First-principles data

Pm-3m RuAl(110) on Pca21 ZrO2(110) was studied in r²SCAN+rVV10 with HSE06 band edges (remark: this method failed a lab check: a barrier's change between two metals on one substrate), where its n-type SBH equals 2.14 eV and its p-type SBH equals 3.36 eV. a CdZnTe₂ (112) [zincblende (110)]/LiB₃O₅ (100) junction was studied in r²SCAN+rVV10 with HSE06 band edges, where its valence band step from LiB₃O₅ to CdZnTe₂ equals 4.37 eV and its conduction band step from LiB₃O₅ to CdZnTe₂ equals -2.52 eV. Ca2Nb2O7 (Fd-3m) was studied in an optimally tuned hybrid with spin-orbit coupling, where its calculated band gap equals 3.67 eV. Experimentally, Ca2Nb2O7 (phase not stated) has a band gap of 4.3 eV (powder). Im-3m Nb(111) on P63/mcm Nb5N6(0001), fit 2 was studied in r²SCAN+rVV10, where its work of separation (WoS) equals 3.71 J/m^2, its minimum atom–atom distance between film and substrate equals 2.10 Å and its ΔΦ (Nb relative to Nb₅N₆) equals 0.148 eV. a CaP (10-10)/Sr₃V₂O₈ (01-12) junction was studied in r²SCAN+rVV10 with HSE06 band edges, where its valence band step from Sr₃V₂O₈ to CaP equals 4.71 eV and its conduction band step from Sr₃V₂O₈ to CaP equals 0.504 eV. a film of MgGeP₂ (101) on CuInSe₂ (110) was studied in r²SCAN+rVV10, where its work of separation (WoS) equals 0.809 J/m^2, its minimum atom–atom distance between film and substrate equals 2.16 Å and its interfacial dipole shift equals -0.591 eV. a film of WB₂ (0001) on AlF₃ (01-12) was studied in r²SCAN+rVV10 (remark: this method failed a lab check: work of separation), where its work of separation (WoS) equals 0.508 J/m^2. Within r²SCAN+rVV10 with HSE06 band edges, a CsS (011)/hexagonal BN (0001) junction is found to have a valence band step from BN to CsS of 3.05 eV and a conduction band step from BN to CsS of 0.236 eV. the Mo (111)/1L MoTe₂ contact was studied in r²SCAN+rVV10 with HSE06 band edges (remark: this method failed a lab check: a barrier's change between two contacts, against spectra), where its n-type SBH equals 0.605 eV and its p-type SBH equals 0.771 eV. Within r²SCAN with hybrid band edges, the amorphous HfₓZr₁₋ₓO₂ (x = 0.9)–4H-SiC interface (remark: a learned potential made the glass) is found to have a valence band step from Hf₀.₉Zr₀.₁O₂ to 4H-SiC of 2.05 eV. P4/mmm TaRu(101) on Pnnm PtGe2(101) was studied in r²SCAN+rVV10, where its work of separation (WoS) equals 3.55 J/m^2, its minimum atom–atom distance between film and substrate equals 2.47 Å and its ΔΦ (TaRu relative to PtGe₂) equals -0.0293 eV. Fm-3m BaTe(100) on I-42d CuInSe2(110) was studied in r²SCAN+rVV10, where its work of separation (WoS) equals 0.436 J/m^2, its minimum atom–atom distance between film and substrate equals 2.65 Å and its interfacial dipole shift equals -1.13 eV. Within r²SCAN+rVV10 with HSE06 band edges, a SrCN₂ (01-12)/cubic LaAlO₃ (110) junction, fit 2 is found to have a valence band step from LaAlO₃ to SrCN₂ of 0.856 eV and a conduction band step from LaAlO₃ to SrCN₂ of 0.395 eV. YOI on SnSe2 was studied in r²SCAN+rVV10 with HSE06 band edges (remark: this method failed a lab check: barrier for holes), where its valence band step from YOI to SnSe₂ equals 0.364 eV. Within r²SCAN with HSE06 band edges, a Ni₃Si contact to Ge (110) is found to have an n-type SBH of 0.581 eV and a p-type SBH of 0.0717 eV. Within r²SCAN+rVV10 with HSE06 band edges, an InAs (111)A/BaF₂ (111) junction, fit 2 is found to have a valence band step from BaF₂ to InAs of 5.57 eV and a conduction band step from BaF₂ to InAs of -2.97 eV. Within r²SCAN+rVV10 with HSE06 band edges, a RbLaS₂ (10-14)/Ca₃PN (110) junction is found to have a valence band step from Ca₃PN to RbLaS₂ of -3.15 eV and a conduction band step from Ca₃PN to RbLaS₂ of -1.34 eV. a film of V₂AlC (0001) on cubic ZnS (110), fit 3 was studied in r²SCAN+rVV10, where its minimum atom–atom distance between film and substrate equals 2.29 Å and its interfacial dipole shift equals 0.614 eV. Within r2SCAN, a ZrN contact to ZnTe (110) is found to have an interfacial energy γ of 1.26 J/m^2. Within r²SCAN+rVV10, a film of Pt (111) on SiO₂ (001) (I-42d), fit 4 is found to have a minimum atom–atom distance between film and substrate of 2.01 Å. P4/nmm InBi(001) on Fm-3m Cu(100) was studied in r²SCAN+rVV10, where its work of separation (WoS) equals 1.31 J/m^2, its minimum atom–atom distance between film and substrate equals 2.77 Å and its ΔΦ (InBi relative to Cu) equals 0.0410 eV. Within r²SCAN+rVV10, a film of V (100) on monoclinic ZrO₂ (110) is found to have a minimum atom–atom distance between film and substrate of 1.90 Å and an interfacial dipole shift of 1.33 eV. Within r²SCAN+rVV10, a film of CuAl₂ (110) on BaMg₂Sb₂ (0001) (remark: this method failed a lab check: work of separation) is found to have a work of separation (WoS) of 1.46 J/m^2. a Ba₄Sb₂O (001)/hexagonal BN (0001) junction was studied in r²SCAN+rVV10 with HSE06 band edges, where its valence band step from BN to Ba₄Sb₂O equals 3.57 eV and its conduction band step from BN to Ba₄Sb₂O equals -0.995 eV. chalcopyrite MgSnAs₂ (I-42d) was studied in an optimally tuned hybrid (PBE-based), where its tuned SR EXX fraction equals 27.0 % and its ⟨r²⟩ − ⟨r⟩² of the Wannier function used for tuning equals 3.14 Å². Within r²SCAN+rVV10 with HSE06 band edges, an Ag₂SO₄ (001)/Mg₃Nb₆O₁₁ (0001) junction is found to have a valence band step from Mg₃Nb₆O₁₁ to Ag₂SO₄ of -0.847 eV and a conduction band step from Mg₃Nb₆O₁₁ to Ag₂SO₄ of 1.13 eV. wolframite-type ScTaO₄ was studied in r2SCAN, where its volume per atom equals 11.7 A^3/atom. Within r²SCAN+rVV10 with HSE06 band edges, Pd₄S (100)/Ca₂SnO₄ (010) (remark: this method failed a lab check: a barrier's change between two metals on one substrate) is found to have an n-type SBH of 1.27 eV and a p-type SBH of 3.21 eV. Ag (110)/In₄Sn₃O₁₂ (001) was studied in r²SCAN+rVV10 with HSE06 band edges (remark: this method failed a lab check: a barrier's change between two metals on one substrate), where its n-type SBH equals -0.192 eV and its p-type SBH equals 2.97 eV. Within r²SCAN+rVV10 with HSE06 band edges, a RbSmO₂ (0001)/NbBO₄ (100) junction (remark: 4f levels left out) is found to have a valence band step from NbBO₄ to RbSmO₂ of 3.16 eV and a conduction band step from NbBO₄ to RbSmO₂ of 3.74 eV. Within a dielectric-dependent hybrid + spin-orbit coupling, the β-Al₀.₂₅In₀.₅Ga₁.₂₅O₃/β-(InₓGa₁₋ₓ)₂O₃ (x = 0.25) interface, (001) orientation, at the in-plane lattice constant of β-Al₀.₂₅In₀.₅Ga₁.₂₅O₃ is found to have a conduction band step from β-Al₀.₂₅In₀.₅Ga₁.₂₅O₃ to β-In₀.₅Ga₁.₅O₃ of -0.140 eV, a calculated band gap E_g of β-Al₀.₂₅In₀.₅Ga₁.₂₅O₃ of 4.53 eV and a calculated band gap E_g of β-In₀.₅Ga₁.₅O₃ of 4.46 eV. the In₀.₁₈₇₅Al₀.₁₂₅Ga₀.₆₈₇₅As₀.₈₁₂₅P₀.₁₈₇₅/In₀.₁₂₅Ga₀.₈₇₅As₀.₈₁₂₅P₀.₁₈₇₅ interface, (001) orientation, at the in-plane lattice constant of GaAs was studied in HSE06 + spin-orbit coupling, where its conduction band step from In₀.₁₈₇₅Al₀.₁₂₅Ga₀.₆₈₇₅As₀.₈₁₂₅P₀.₁₈₇₅ to In₀.₁₂₅Ga₀.₈₇₅As₀.₈₁₂₅P₀.₁₈₇₅ equals -0.0766 eV, its valence band step from In₀.₁₂₅Ga₀.₈₇₅As₀.₈₁₂₅P₀.₁₈₇₅ to In₀.₁₈₇₅Al₀.₁₂₅Ga₀.₆₈₇₅As₀.₈₁₂₅P₀.₁₈₇₅ equals -0.0445 eV, its calculated band gap E_g of In₀.₁₈₇₅Al₀.₁₂₅Ga₀.₆₈₇₅As₀.₈₁₂₅P₀.₁₈₇₅ equals 1.42 eV and its calculated band gap E_g of In₀.₁₂₅Ga₀.₈₇₅As₀.₈₁₂₅P₀.₁₈₇₅ equals 1.30 eV.